DFT results

## α-cristobalite SiO2(101) with 2.4 OSiMe3 and 2.4 OH per nm², Mo atom (bonded to 5 Cl, and to O of the surface) of intact adsorbed MoCl5, coverage 0.61 per nm²
r2SCAN ΔSCF on r2SCAN+rVV10 geometries results
remark: not checked against measurements; one of several forms of this termination; about the mean of a spin-split line; functionals disagree widely; less sure for a transition metal in a compound
initial-state part of the Mo 3d5/2 shift (relative to Mo bonded to 6 C in gaseous hexacarbonylmolybdenum): 3.60 eV